DFT results

DFT (PBEsol) gives KAgZnSeS (P1̄) (remark: doubtful: it relaxed to a cell whose proportions differ from the given one's by over 8%) a lowest ω_opt(Γ) (< 0 if imaginary) of 17.26 cm⁻¹, a one-third of the trace of the high-frequency dielectric tensor of 5.510 and a long-wavelength refractive index n_∞ averaged over polarisation directions of 2.347.
DFT (r2SCAN) gives Na₃Sr₃AsSb₂ (P6̄2m) (at 6 GPa) a lowest ω_opt(Γ) (< 0 if imaginary) of 100.3 cm⁻¹, a one-third of the trace of the high-frequency dielectric tensor of 7.729 and a long-wavelength refractive index n_∞ averaged over polarisation directions of 2.780.
PET-MAD-S 1.6 (machine-learned potential) gives CoIrGe₂ (Pmn2₁) (-1% uniaxial strain along [010]) a lowest ω_opt(Γ) (< 0 if imaginary) of 88.39 cm⁻¹.
PBEsol0+SOC gives CsRbCd2P2 (P4mm) (-0.8% biaxial strain in the (001) plane) a lowest ω_opt(Γ) (< 0 if imaginary) of 64.05 cm⁻¹.
MACE-MPA-0 (machine-learned potential) predicts that Ti2MoAu (Fm-3m) has a lowest ω_opt(Γ) (< 0 if imaginary) of 158.3 cm⁻¹.
r2SCAN+D3(BJ) predicts that LaSeCl (Pmmn) has a lowest ω_opt(Γ) (< 0 if imaginary) of -36.91 cm⁻¹.
DFT (PBEsol) predicts that CuScTe₂ (R3m) has a lowest ω_opt(Γ) (< 0 if imaginary) of 20.46 cm⁻¹.
PET-OMat-S+D3(BJ) (machine-learned potential) gives MgCd₂SeSTe (Cm) (+3% biaxial strain in the (001) plane, other dimensions held) a lowest ω_opt(Γ) (< 0 if imaginary) of 45.61 cm⁻¹.
PET-MAD-S 1.6 (machine-learned potential) predicts that ScLa₂Y (I4̄m2) has a lowest ω_opt(Γ) (< 0 if imaginary) of 19.90 cm⁻¹.
PET-MAD-S 1.6 (machine-learned potential) gives Zr₄B₂SnGe (P6̄m2) a lowest ω_opt(Γ) (< 0 if imaginary) of 61.91 cm⁻¹.
HSE06+D3(BJ) predicts that gray arsenic (-3% uniaxial strain along [11-20]) has a lowest ω_opt(Γ) (< 0 if imaginary) of 185.0 cm⁻¹.
DFT (r2SCAN) predicts that Co₇Ag (Fm3̄m) has a lowest ω_opt(Γ) (< 0 if imaginary) of 92.58 cm⁻¹.
DFT (r2SCAN) gives Fe₂CoIr₆ (P3̄1m) (+1.5% biaxial strain in the (0001) plane) a lowest ω_opt(Γ) (< 0 if imaginary) of 80.17 cm⁻¹.
GFN1-xTB (tight binding) predicts that Al₄PAs₂Sb (I4̄2m) (+1% uniaxial strain along [100]) has a lowest ω_opt(Γ) (< 0 if imaginary) of 44.43 cm⁻¹.
DFT (PBEsol) gives SnZr₃ (I4/mmm) a lowest ω_opt(Γ) (< 0 if imaginary) of 127.4 cm⁻¹.
DFT (r2SCAN) predicts that BeCdSn2SbAs3 (Cm) has a lowest ω_opt(Γ) (< 0 if imaginary) of 55.43 cm⁻¹.